compound	case	theory	remark	infrared intensity (per cell, field normal to the surface) [km/mol]
α-cristobalite SiO2(101) with a single-silanol density of 4.9 nm⁻²	band of the bend of OH bonded to Si (mixed with the Si-O stretch of OH bonded to Si; motion of the slab's own bonds; the higher in wavenumber of 2 such; 2 modes per cell) at the reacting site before the step O-SiMe3* + Sn(NMe2)4 → O-Sn(NMe2)3* + SiMe3(NMe2) (earlier: SiMe3(NMe2) binds at O-H and loses NMe2 as HNMe2), 1.6 nm² cell	PBEsol	not checked against measurements	19
otherwise hydrogen-covered silicon (110) face	band of the umbrella of CH3 bonded to Si (one mode per cell) at the reacting site after the step SiH3CH3(g) → SiH3* + CH3* (at two bonded surface atoms (bare Si and bare Si)), 1.3 nm² cell	rev-vdW-DF2	not checked against measurements; the product may have lower forms	4.5
β-phase Si3N4 (0001) surface with areal densities of 6.0 NH2/nm² and 6.0 NH/nm²	band of the rock of NH2 bonded to Hf (one mode per cell) at the reacting site before the step N-H* + N-Hf(NH2)3* → (N)2Hf(NH2)2* + NH3 (earlier: HfCl4 binds at N-H and loses Cl as HCl, then NH3 replaces the grafted group's Cl with NH2, releasing HCl (three times)), 1.5 nm² cell	rev-vdW-DF2	not checked against measurements; less sure, as it couples to atoms that were held	12